DFT results

Calculations on a slab model of the orthorhombic Pca21 ZrO2 (010) surface (free-standing, 2 cation layers) (P ∥ c, 2 × (O → 2 F) per face, 27 Å² cell) with r2SCAN+rVV10 (remark: not checked against measurements; the film left that phase as it relaxed, and what it became depends on the search; the k-mesh can miss a band edge) yield an ionisation energy I (mean of top and bottom faces) of 7.97 eV, an EA (average of both surfaces) of 3.26 eV and a calculated bandgap energy (counting any surface states) of 4.7 eV.
With r2SCAN+rVV10, we obtain for a free-standing (112) film of 8 cation layers cut from tetragonal (P42/nmc) Hf0.5Zr0.5O2 (indexed on a 3.6 × 3.6 × 5.2 Å cell, Hf and Zr in alternate planes, with 3 HF taken up on each face per 37 Å² cell) (remark: not checked against measurements; it may have no barrier to the lower form; sensitive to the arrangement of H; only metastable; the k-mesh can miss a band edge) an ionisation energy I (mean of top and bottom faces) of 7.76 eV, an EA (average of both surfaces) of 2.92 eV and a calculated bandgap energy (counting any surface states) of 4.8 eV.
With r2SCAN+rVV10, we obtain for a free-standing (001) slab of monoclinic (P21/c) HfO2 with 6 cation layers (with 1 × (2 N in place of 3 O) per side per cell, in-plane cell area 26 Å²) (remark: not checked against measurements; the k-mesh can miss a band edge) an ionisation energy I (mean of top and bottom faces) of 6.87 eV, an EA (average of both surfaces) of 3.22 eV and a calculated bandgap energy (counting any surface states) of 3.6 eV.